According to r2SCAN+D3(BJ), triclinic Sn6H16O4P2 (P-1, #2) ((100) biaxial strain, ε = -0.75%) has a conduction-band effective mass of 0.54 mₑ. According to SCAN, orthorhombic barium indate (Ba2In2O5) (Ima2, #46) has a conduction-band effective mass of 0.27 mₑ. At the HSE03 level, cubic strontium stannate ((111) biaxial strain, ε = +1.5%) shows a conduction-band effective mass of 0.22 mₑ. According to r2SCAN+D3(BJ), orthorhombic CH2ClI (Pna21, #33) ((001) biaxial strain, ε = -1%) has a conduction-band effective mass of 1.33 mₑ. At the DFT-r2SCAN level, wurtz-stannite AgCd2GaS4 (uniaxial strain ε = -3.6% along [001]) shows a conduction-band effective mass of 0.17 mₑ. According to DFT-r2SCAN, monoclinic cesium tin oxide Cs4SnO4 (C2/m, #12) has a conduction-band effective mass of 0.44 mₑ. According to DFT (LDA), Sr4TeSe3 (Imma) has a conduction-band effective mass of 0.35 mₑ. According to mBJ, SnGeSc4Se8 (R3m) has a conduction-band effective mass of 1.08 mₑ. At the DFT-r2SCAN level, triclinic CuGe2O5 (P-1, #2) (fixed CdGe2O5 cell) shows a conduction-band effective mass of 1.39 mₑ. At the vdW-DF-C09 level, monoclinic CI3F3Si (C2/m, #12) shows a conduction-band effective mass of 1.15 mₑ. At the DFT-PBEsol level, orthorhombic scandium lithium silver telluride Sc2LiAgTe4 (Ima2, #46) shows a conduction-band effective mass of 0.61 mₑ. According to r2SCAN+D3(BJ), demicheleite-(I) (BiSI) (Pnma) has a conduction-band effective mass of 0.36 mₑ. According to rev-vdW-DF2, monoclinic bismuth disulfide (BiS2) (C2/m, #12) (uniaxial strain ε = -0.8% along [001]) has a conduction-band effective mass of 0.36 mₑ. According to DFT (LDA), trigonal lanthanum lutetium oxide (LaLuO3) (P3m1, #156) has a conduction-band effective mass of 1.09 mₑ. According to DFT-r2SCAN, Zn2Sb2O7 (C2/m) has a conduction-band effective mass of 0.29 mₑ. At the r2SCAN+D3(BJ) level, monoclinic zinc metagermanate (ZnGeO3) (P21/m, #11) shows a conduction-band effective mass of 0.31 mₑ. At the optB88-vdW level, trigonal BiAs5Se6Te3 (P3m1, #156) shows a conduction-band effective mass of 0.10 mₑ. At the revTPSS level, tetragonal Ba5P2OSe (P4/mmm, #123) shows a conduction-band effective mass of 0.30 mₑ. At the r2SCAN+D3(BJ)-ATM level, ilmenite cadmium metastannate (+2.4% [1-100] uniaxial strain, lateral dimensions fixed) shows a conduction-band effective mass of 0.20 mₑ. According to r2SCAN+rVV10, hexagonal calcium palladium oxide CaPdO3 (P63mc, #186) (remark: doubtful) has a conduction-band effective mass of 2.47 mₑ. At the DFT-r2SCAN level, Ca2LaNbO6 (P21/c) shows a conduction-band effective mass of 1.17 mₑ. At the vdW-DF2 level, hexagonal Na2SeS (P63mc, #186) ((10-10) biaxial strain, ε = +0.8%) shows a conduction-band effective mass of 0.36 mₑ. According to r2SCAN+D4, triclinic C16H11ISe (P1, #1) has a conduction-band effective mass of 2.50 mₑ. At the mBJ level, monoclinic rubidium lithium copper phosphide RbLiCuP (P21/m, #11) shows a conduction-band effective mass of 0.42 mₑ.